r2SCAN+rVV10 run on clean MgO(100) surface, etch step CF3I(g) → CF3 (on 2 Mg and 1 O) + I (on 2 Mg), with the surface's Mg-O parted (CF3I breaking its C-I bond), periodic slab with a lateral area of 1.41 nm² finished: I-C distance at the transition state (a bond that the reaction breaks) = 2.76 Å, lower bound on the transition state's imaginary frequency = 267 cm-1